DFT results

According to LAK, N3 Ta2 Ti1 [P-62c, hexagonal] has a formation energy of -1.42 eV per atom. At the HSE06 hybrid DFT level, Pd1 Rh5 [P4/mmm, tetragonal] (remark: doubtful: it includes the strain energy of another functional's geometry) shows a formation energy of 0.04 eV per atom. At the r2SCAN meta-GGA level, Ga4BAs4Sb [R3m] shows a formation energy of -0.17 eV per atom. At the PET-OMat-S (machine-learned potential) level, Ta5Co [C2/m] shows a formation energy of -0.03 eV per atom. According to r2SCAN meta-GGA, Au1 Cl1 Cs4 I2 [P2/m, monoclinic] has a formation energy of -1.58 eV per atom. According to DFT (PBEsol), TiCu2Ga [P63/mmc] has a formation energy of -0.25 eV per atom. According to HSE06 hybrid DFT, Ge2 Hf1 Pt4 Y1 [P-6m2, hexagonal] (remark: doubtful: it includes the strain energy of another functional's geometry) has a formation energy of -1.10 eV per atom. At the revTPSS level, Au1 Na1 O2 [Cmcm, orthorhombic] (remark: doubtful: it includes the strain energy of another functional's geometry) shows a formation energy of -0.70 eV per atom.